crystal; symmetry; case; functional; result
Ca3Ag2Ga; P4/mmm; (100) plane strained biaxially by -1%; PET-MAD-S 1.6 (machine-learned potential); "energy relative to the unstrained cell 1.113 meV/atom; mean in-plane stress, positive in tension -0.671 GPa"
YPt3B2; P6/mmm; using the YRu3B2 cell parameters; AM05; density of states within about 0.2 eV of the Fermi level 0.609 states/eV per atom